DFT results

Y6Rh2Al5InGe4 (Amm2) was studied in r2SCAN, where its average nearest-neighbor distance around In (CN = 6) equals 2.825 Å.
ordered Sc0.75In0.125Ga0.125N (No. 5) was studied in r2SCAN, where its average nearest-neighbor distance around In (CN = 6) equals 2.298 Å and its average nearest-neighbor distance around Ga (CN = 6) equals 2.229 Å.